Calculated properties

Zn at an W site in a-Ni55W45 (mean over sites) was studied in RPBE on r2SCAN geometries (remark: not checked against measurements; a learned potential made the glass; only 1 site gave a value), where its E_sub (vs. bulk Zn and bulk W) equals 0.41 eV.